Calculated properties

crystal; case; functional; remark; binding energy with respect to atomic H (positive = exothermic binding), q = 0 → 0 [eV]; energy gain on capture of a neutral H atom from vacuum (Fermi level at the centre of the 4H-SiC gap, positive if exothermic) [eV]; H removal energy referenced to the free atom at EF = Ev + Eg of 4H-SiC (positive if bound) [eV]
O vacancy with added H near the SiO2/4H-SiC(11-20) interface; 0.6 Å into the amorphous SiO2 from interface 1; DFT-r2SCAN; "one site in one model; the passivant doesn't stay bonded at the defect; involves a charge that breaks a bond of the interface's own; not checked against measurements"; 2.17; 2.17; 3.47